DFT results

1. PdNi6AgIn4 (Pmm2), +2.25% biaxial strain in the (001) plane, other dimensions held: r2SCAN density of states within about 0.4 eV of the Fermi level 0.734 states/eV per atom
2. Ru6MoSi6 (P6/mmm): PBEsol density of states within about 0.4 eV of the Fermi level 0.703 states/eV per atom